First-principles data

Compound; Symmetry; Case; Theory; Workfunction [eV]; measured
Ti2Mo2Tc2Al(11-20) surface; R-3m, no. 166; -; r2SCAN; 4.62; -
NaNbTe2(10-10) surface; P6_3/mmc, no. 194; -; r²SCAN+rVV10; 3.55; -
Ti2TaN3(131) surface; C2/m, no. 12; -; r2SCAN; 2.83; -
hexagonal MnFeP(10-10) surface; P-62m, no. 189; -; r2SCAN; 4.19; -
Zr30In5CBi18(01-12) surface; R-3m, no. 166; -; r2SCAN; 3.89; -
YRh5(21-30) surface; P6/mmm, no. 191; -; r2SCAN; 4.08; -
Sc4WRu5(211) surface; P4/m, no. 83; -; r2SCAN; 4.13; -
CaCoGe(001) surface; P4/nmm, no. 129; spin-paired calculation; r2SCAN; 2.46; -
BaAuSi; P213; (100) surface; r2SCAN; 2.90; -
Mg2Cu3Si-type Mn2Co3Ge(10-12) surface; -; -; r2SCAN; 4.09; -
YIrZn(021) surface; Cmcm, no. 63; -; r2SCAN; 3.03; -
YThCu6Be4; P6/mmm; (11-20) surface; r2SCAN; 3.94; -
SnNb2SeS4; P-1; (001) surface; r²SCAN+rVV10; 6.14; -
Ru2AlGeSi(001) surface; P4/mmm, no. 123; -; r2SCAN; 4.59; -
Sc2Os(112) surface; Pnma, no. 62; -; r2SCAN; 3.55; -
Hf3Hg2N2(10-17) surface; R-3m, no. 166; -; r2SCAN; 3.51; -
Hf3Mo2Si3; P63/mcm; (11-22) surface; r2SCAN; 3.96; -
Ti3SnC2 MAX phase; P63/mmc; (10-12) surface; r2SCAN; 3.45; -
MnIrBi4(102) surface; P2_12_12, no. 18; -; r²SCAN+rVV10; 4.30; -
Pt11Ge6(101) surface; C222, no. 21; -; r2SCAN; 5.09; -
Mg4Rh7As6(211) surface; Im-3m, no. 229; -; r2SCAN; 4.20; -
MoN2(10-14) surface; R-3m, no. 166; -; r²SCAN+rVV10; 6.25; -
CsHf2PTe2(0001) surface; P-3m1, no. 164; -; r²SCAN+rVV10; 2.02; -
CoCu4Ge(10-1) surface; P2_1/m, no. 11; -; r2SCAN; 4.48; -
CoPt2Al2; I4/mmm; (107) surface; r2SCAN; 4.78; -
Ir2Sb3As3(10-11) surface; R-3, no. 148; -; r²SCAN+rVV10; 4.77; -
Zr2IrPtAuHg(010) surface; Amm2, no. 38; -; r2SCAN; 4.36; -
V5Pd25Te8(110) surface; I4/m, no. 87; -; PBEsol; 4.47; -
Li2Pt3Cu2(130) surface; Ibam, no. 72; -; r2SCAN; 4.09; -
BaCaLuSn2Se; Pmmn; (001) surface; r²SCAN+rVV10; 1.53; -
theta-Ni2Si(11-20) surface; P6_3/mmc, no. 194; spin-paired calculation; r2SCAN; 5.09; Ni2Si (Pnma): work function 4.9 eV
YCo4B(11-22) surface; P6/mmm, no. 191; -; r2SCAN; 3.95; -